First-principles data

We ran PBEsol+D3(BJ) on rhombohedral GaS [R3m, #160] (uniaxial [0001] strain of +1.2%) and found that its orientationally averaged effective hole mass (harmonic average) is 0.364 m0, its E$_{strain}$ is 0.489 meV/atom and its uniaxial normal stress (compression negative) is 0.546 GPa.
When a free-standing 2D crystal of HfMoS$_{4}$ (biaxial in-plane strain ε = +0.75%) is calculated with DFT-PBEsol, the average nearest-neighbour interatomic distance is 2.439 Å, the vertical height h between the lowest and highest atoms is 3.138 Å, the minimum distance from Hf to its nearest neighbors is 2.500 Å and the distance from Hf to its farthest first-shell neighbor is 2.572 Å.
We ran DFT (LDA) on GeSi5C6 [P3m1] and found that its enthalpy of formation is -0.15 eV per atom.
We ran DFT-PBE on monoclinic ordered CdSe$_{0.4}$Te$_{0.6}$ [Cm, #8] and found that its orientationally averaged effective hole mass (harmonic average) is 0.121 m0.
We ran PBEsol+SOC on hexagonal LaGaGe [P$\bar{6}$m2, #187] (remark: doubtful) and found that its D(E) averaged from about 0.2 eV below to about 0.2 eV above E$_{F}$ is 0.272 states/eV per atom.
We ran SCAN on hexagonal ordered Si$_{0.5}$Ge$_{0.5}$ [P6$_{3}$/mmc, #194] and found that its D(E) averaged from about 0.2 eV below to about 0.2 eV above E$_{F}$ is 0.329 states/eV per atom, its avg. Fermi velocity v$_{F}$ is 12.17 10⁵ m/s and its energy relative to zinc blende is 411.7 meV/atom.
When WMoS2Se2 [P-6m2] (+1.2% biaxial strain in the (0001) plane) is calculated with PBE+D3(BJ) (remark: without LO-TO splitting), the maximum zone-center phonon frequency (no LO-TO splitting) is 449 cm⁻¹.
We ran HSE06@PBE on tetragonal KLaSn$_{2}$O$_{6}$ [I$\bar{4}$2m, #121] (-2.25% equibiaxial strain in (001)) and found that its computed band gap is 3.71 eV.
When Ti3MoCN3 [Amm2] (-2% biaxial strain in the (001) plane) is calculated with DFT-PBEsol, the average volume per atom is 9.3 Å³ per atom.
When trigonal Sc$_{2}$InN$_{3}$ [P$\bar{3}$m1, #164] (uniaxial [0001] strain of +2%) is calculated with r2SCAN+D3(BJ), the electron effective mass m* is 0.53 m0.
When ScSbSe3 [Immm] is calculated with DFT-PBE, the D(E) averaged from about 0.2 eV below to about 0.2 eV above E$_{F}$ is 0.514 states/eV per atom.
We ran MACE-MPA-0 (machine-learned potential) on trigonal ordered Cd$_{0.5}$Hg$_{0.5}$Se$_{0.5}$Te$_{0.5}$ [P3m1, #156] (remark: without LO-TO splitting) and found that its maximum zone-center phonon frequency (no LO-TO splitting) is 139 cm⁻¹.
When trigonal IrCo$_{2}$ [P$\bar{3}$m1, #164] (uniaxial [0001] strain of -2.4%) is calculated with MACE-MPA-0 (machine-learned potential) (remark: not the ground state), the average volume per atom is 12.3 Å³ per atom.
We ran DFT-PBEsol on tetragonal La$_{2}$RuAlO$_{6}$ [P4/mmm, #123] and found that its D(E) averaged from about 0.2 eV below to about 0.2 eV above E$_{F}$ is 0.347 states/eV per atom, its spin polarization ratio near the Fermi energy is -7.61 % and its maximum atom-resolved spin moment is 0.217 Bohr magnetons.
We ran GFN1-xTB (tight binding) on orthorhombic ordered Sn$_{0.5}$Ge$_{0.25}$Si$_{0.25}$ [Pmm2, #25] (+1.5% equibiaxial strain in (001)) and found that its E$_{strain}$ is 2.817 meV/atom and its average of the two in-plane principal stresses (tension taken as positive) is 1.091 GPa.
When ScTaPd2Ge2 [R3m] is calculated with BLYP, the enthalpy of formation is -0.54 eV per atom.
We ran DFT (LDA) on tetragonal NiSi [P4/mmm, #123] and found that its D(E) averaged from about 0.2 eV below to about 0.2 eV above E$_{F}$ is 0.400 states/eV per atom.
When Si2GeSn [P3m1] (-2.25% uniaxial strain along [1-100], other dimensions held) is calculated with DFT-PBEsol, the average nearest-neighbour interatomic distance is 2.432 Å, the minimum distance from Si to its nearest neighbors is 2.390 Å and the distance from Si to its farthest first-shell neighbor is 2.586 Å.
When hcp Cd (uniaxial [11$\bar{2}$0] strain of +0.75%) is calculated with DFT-PBEsol, the D(E) averaged from about 0.2 eV below to about 0.2 eV above E$_{F}$ is 0.285 states/eV per atom, the avg. Fermi velocity v$_{F}$ is 11.98 10⁵ m/s, the E$_{strain}$ is 0.155 meV/atom and the uniaxial normal stress (compression negative) is 0.484 GPa.
When rhombohedral Ga$_{5}$AlN$_{6}$ [R3, #146] (uniaxial [0001] strain of +1%) is calculated with DFT (r2SCAN), the electron effective mass m* is 0.20 m0.
When hexagonal MoReTe$_{4}$ [P$\bar{6}$m2, #187] is calculated with DFT (LDA), the magnetization M is 0.01 Bohr magnetons per atom.
When orthorhombic ZrVSiGe [Pmm2, #25] is calculated with PET-OMat-S (machine-learned potential), the lowest optical phonon frequency at Γ (imaginary shown as negative) is 134.9 cm⁻¹.
When NaCa2Co3O6 [Fmmm] is calculated with PBE+U, the enthalpy of formation is -1.87 eV per atom.
When orthorhombic ordered In$_{0.875}$Ga$_{0.125}$P$_{0.5}$As$_{0.5}$ [Pmm2, #25] is calculated with PET-MAD-S 1.6 (machine-learned potential), the enthalpy of formation is -0.38 eV per atom.
We ran DFT-PBEsol on a sheet of W2S3Se (remark: doubtful) and found that its electron affinity χ is 3.90 eV.
When orthorhombic ordered Sn$_{2.25}$Ge$_{0.75}$O$_{4}$ [C222, #21] is calculated with MACE-MPA-0 (machine-learned potential), the Voigt–Reuss–Hill shear modulus is 20.47 GPa, the E$_{Hill}$ is 55.28 GPa, the Poisson's ratio (Hill) is 0.350, the polycrystalline P-wave velocity is 3.907 km s⁻¹, the transverse sound velocity v$_{t}$ of the polycrystalline aggregate is 1.877 km s⁻¹ and the θ$_{D}$ from the mean sound velocity is 250.7 K.
We ran DFT-PBE on Ga3AlN2P2 [Cmm2] (+3.6% biaxial strain in the (001) plane, other dimensions held) and found that its E$_{strain}$ is 30.57 meV/atom and its average of the two in-plane principal stresses (tension taken as positive) is 7.910 GPa.
When rock-salt LaS [Fm-3m] is calculated with PET-OMAD-S (machine-learned potential), the polycrystalline P-wave velocity is 4.948 km s⁻¹, the transverse sound velocity v$_{t}$ of the polycrystalline aggregate is 2.260 km s⁻¹ and the θ$_{D}$ from the mean sound velocity is 260.4 K. Measurements on it find a Debye temperature of 276 K (NaCl type, calorimetric, from specific heat at helium temperatures).
We ran optB86b-vdW on trigonal Zr$_{2}$AgCu$_{3}$ [P3m1, #156] and found that its average volume per atom is 16.5 Å³ per atom.
We ran DFT-PBEsol on monoclinic Si$_{2}$GeO$_{6}$ [C2, #5] (+3.6% equibiaxial strain in (001), other strain components zero) (remark: doubtful) and found that its orientationally averaged effective hole mass (harmonic average) is 3.330 m0.
When ScAsSe2Te2 [P-6m2] (on the lattice of ScPSe2Te2) is calculated with PBE+D3(BJ), the D(E) averaged from about 0.2 eV below to about 0.2 eV above E$_{F}$ is 0.668 states/eV per atom.
We ran PET-OMat-S (machine-learned potential) on cubic ScGe$_{2}$TaS$_{6}$ [Fm$\bar{3}$m, #225] (remark: without LO-TO splitting) and found that its maximum zone-center phonon frequency (no LO-TO splitting) is 479 cm⁻¹.